Simulation summary

Calculations on B3 beryllium sulfide (-2% axial strain in the [001] direction) with PBE (remark: without LO-TO splitting) yield a highest Γ-point phonon frequency of 564 cm-1.